{"compound": "infinite-layer CaCuO2", "system": "substitutional Rh impurity at the Cu site, 1 out of 8", "method": "SOGGA", "remark": "doubtful: it includes the strain energy of another functional's geometry", "substitution energy [eV]": 0.95}
{"compound": "Ga6N5P", "space_group": "R3", "method": "r2SCAN meta-GGA", "volume [Å³/atom]": 12.7}
{"compound": "RbNaTa2O6", "space_group": "P4/mmm", "method": "MS-B86bl", "computed widest gap near the Fermi level [eV]": 2.342, "computed gap between filled and empty levels [eV]": 2.342}
{"compound": "TiNb4 intermetallic", "space_group": "C2/m", "system": "(100) surface, 13.4 Å thick", "method": "HSE06 hybrid DFT", "work function [eV]": 3.55}
{"compound": "Ti3Cu2 intermetallic", "space_group": "I4/mmm", "system": "(110) surface, 8.7 Å thick", "method": "HISS", "computed band gap [eV]": 0.00}
{"compound": "zirconium tantalum aluminum carbide (Zr3Ta2AlC2)", "space_group": "P3m1", "system": "(11-20) surface, 7.9 Å thick", "method": "HSE06 hybrid DFT", "work function [eV]": 3.18}
{"compound": "potassium tin iodide (KSn2I5)", "space_group": "Fmmm", "method": "r2SCAN meta-GGA", "lattice constant a [Å]": 12.73, "lattice constant b [Å]": 12.74, "lattice constant c [Å]": 15.85}
{"compound": "LaAuIn", "space_group": "Pnma", "system": "(010) surface, 9.6 Å film", "method": "AM05", "remark": "doubtful: it includes the strain energy of another functional's geometry", "surface energy [J/m2]": 1.06}